ErCu2Ge2 (I4/mmm, no. 139) was studied in r2SCAN, where its rms displacement along one axis at 298 K (Er) equals 0.082 Å, its rms displacement along one axis at 298 K (Cu) equals 0.097 Å and its rms displacement along one axis at 298 K (Ge) equals 0.083 Å.